Crystal & Symmetry & System & Method & Result \\
\hline
cubic Sc$_2$O$_3$ & - & $\mathrm{W_{Sc}}$, lattice site of multiplicity 8 and Wyckoff letter a, bonded to 6 O, bond lengths averaging 2.12 Å & DD-RSH-CAM & shortest W–O bond length, q = -3 2.21 Å; W displacement from the ideal lattice site, charge state -3 0.43 Å \\
HfSiO$_4$ & I4$_1$/amd & $\mathrm{W_{Hf}}$ & DD-RSH-CAM & shortest W–O bond length, q = +2 1.98 Å; W displacement from the ideal lattice site, charge state +2 0.01 Å; shortest W–O bond length, q = +1 2.06 Å; W displacement from the ideal lattice site, charge state +1 0.00 Å; shortest W–O bond length, q = 0 2.04 Å; W displacement from the ideal lattice site, charge state 0 0.19 Å \\
ordered Hf$_{0.5}$Zr$_{0.5}$O$_2$ & Cmmm & $\mathrm{W_{Hf}}$ & DFT-r2SCAN & shortest W–O bond length, q = -3 2.01 Å; W displacement from the ideal lattice site, charge state -3 0.25 Å \\